We ran r2SCAN+rVV10 on brookite TiO2 with 2 Bi for Ti and 1 O vacancy in 8 formula units (lowest arrangement found, stress-free, space group P1) (remark: not checked against measurements; the brookite cell is partly reconstructed; the brookite cell's phonons weren't tested) and found that its avg. bond distance for Bi is 2.331 Å, its CN_eff(Bi) is 5.7, its avg. bond distance for Ti is 1.931 Å and its CN_eff(Ti) is 5.3.